Calculated properties

[r²SCAN] Ga-Zn-O in the amorphous phase (Ga:Zn at. ratio 5:1), 12 non-hydroxyl O atoms (those within 4 Å of the defect) at interstitial H (charge -1; as a hydroxyl; nearest metals Ga at 2.4 Å, Ga at 2.5 Å, Ga at 2.9 Å, Ga at 3.0 Å and Ga at 3.2 Å) (remark: not checked against measurements; a learned potential made the glass; metals trap two of the electrons; includes a lasting rearrangement of the glass; without the cell's charged background, about 0.2 eV higher per unit of positive charge): initial-state ⟨E_B(defect) − E_B(no defect)⟩ for the O 1s level of the same atoms = -0.07 eV
[r²SCAN] amorphous In-Zn oxide (In:Zn = 2:1), 12 O atoms (those within 4 Å of the defect) at interstitial H (charge -1; as H on metal; nearest metals In at 1.8 Å, In at 1.9 Å, In at 3.0 Å, In at 3.4 Å and Zn at 3.7 Å) (remark: not checked against measurements; a learned potential made the glass; usually not the lowest form at this charge; includes a lasting rearrangement of the glass; without the cell's charged background, about 0.2 eV higher per unit of positive charge): initial-state ⟨E_B(defect) − E_B(no defect)⟩ for the O 1s level of the same atoms = 0.15 eV
[r²SCAN] amorphous In-Ga oxide (In:Ga = 1:2), 12 O atoms (those within 4 Å of the defect) at an O vacancy (charge +2; the missing O was bonded to 2 In and 2 Ga; nearest metals In at 2.0 Å, Ga at 2.3 Å, Ga at 2.4 Å, In at 2.5 Å and In at 3.5 Å) (remark: not checked against measurements; a learned potential made the glass; without the cell's charged background, about 0.2 eV higher per unit of positive charge): initial-state ⟨E_B(defect) − E_B(no defect)⟩ for the O 1s level of the same atoms = 0.15 eV
[r²SCAN] amorphous In-Zn oxide (In:Zn = 1:1), 12 O atoms (those within 4 Å of the defect) at an O vacancy (charge 0; the missing O was bonded to 2 In and 2 Zn; nearest metals In at 1.7 Å, In at 2.0 Å, Zn at 2.1 Å, Zn at 2.5 Å and In at 3.6 Å) (remark: not checked against measurements; a learned potential made the glass): initial-state ⟨E_B(defect) − E_B(no defect)⟩ for the O 1s level of the same atoms = 0.04 eV
[r²SCAN] In-Zn-O in the amorphous phase (In:Zn at. ratio 5:1), 12 O atoms (those within 4 Å of the defect) at interstitial H (charge -1; as H on metal; nearest metals In at 1.8 Å, In at 2.3 Å, In at 2.4 Å, In at 3.6 Å and In at 3.7 Å) (remark: not checked against measurements; a learned potential made the glass; usually not the lowest form at this charge; includes a lasting rearrangement of the glass; without the cell's charged background, about 0.2 eV higher per unit of positive charge): initial-state ⟨E_B(defect) − E_B(no defect)⟩ for the O 1s level of the same atoms = 0.19 eV
[r²SCAN] amorphous phase of In-Ga-Zn-O with 4:1:1 cation stoichiometry, 12 non-hydroxyl O atoms (those within 4 Å of the defect) at interstitial H (charge -1; as a hydroxyl; nearest metals In at 2.6 Å, In at 2.7 Å, In at 2.8 Å, Zn at 3.2 Å and In at 3.2 Å) (remark: not checked against measurements; a learned potential made the glass; it may ionize in a larger cell; metals trap two of the electrons, and in HSE06 such forms are almost never as stable as charge +1; without the cell's charged background, about 0.2 eV higher per unit of positive charge): initial-state ⟨E_B(defect) − E_B(no defect)⟩ for the O 1s level of the same atoms = -0.07 eV
[r²SCAN] Ga-Zn-O in the amorphous phase (Ga:Zn at. ratio 1:2), 14 O atoms (those within 4 Å of the defect) at an O vacancy holding one H (charge -1; as H on metal; the missing O was bonded to 2 Ga and 1 Zn; nearest metals Zn at 1.8 Å, Ga at 1.9 Å, Ga at 2.1 Å, Zn at 2.7 Å and Ga at 3.4 Å) (remark: not checked against measurements; a learned potential made the glass; metals trap two of the electrons, and in HSE06 such forms are almost never as stable as charge +1; without the cell's charged background, about 0.2 eV higher per unit of positive charge): initial-state ⟨E_B(defect) − E_B(no defect)⟩ for the O 1s level of the same atoms = -0.08 eV
[r²SCAN] amorphous In-Ga-Zn oxide (In:Ga:Zn = 3:2:1), 102 O atoms, defect-free, quenched sample 5 (remark: not checked against measurements; a learned potential made the glass): average initial-state O 1s binding energy shift of the 4 atoms bonded to 2 Ga and 1 Zn, relative to the average over all O atoms = 0.25 eV, average initial-state O 1s binding energy shift of the 18 atoms bonded to 2 In and 1 Ga, relative to the average over all O atoms = -0.16 eV, average initial-state O 1s binding energy shift of the 6 atoms bonded to 2 In and 2 Ga, relative to the average over all O atoms = 0.20 eV, average initial-state O 1s binding energy shift of the 12 atoms coordinated by 2 In, 1 Ga and 1 Zn relative to the overall O average = 0.08 eV, average initial-state O 1s binding energy shift of the 5 atoms bonded to 2 In and 2 Zn, relative to the average over all O atoms = -0.06 eV, average initial-state chemical shift in O 1s binding energy for the 6 sites that are 3-fold coordinated by indium, referenced to the mean over all oxygen sites = -0.21 eV